{"formula": "ZnHgTe2", "sg": "Pmn21, no. 31", "xc": "GGA-PBEsol", "formation energy from the elements [eV per atom]": -0.26}